formula; system; method; shortest nonbonded distance from F of the adsorbed species to S of the substrate surface [Å]; largest Δd(S-F) on adsorption [Å]
SF6 adsorbed on a free monolayer of MoS2; coverage 0.72 per nm², intact; r²SCAN+rVV10; 3.36; -0.001